Simulation summary

| compound | space group | theory | compression modulus [GPa] |
|---|---|---|---|
| ordered HfSi0.5Sn0.5 | P2_1/m | PET-MAD-S 1.6 (machine-learned potential) | 115 |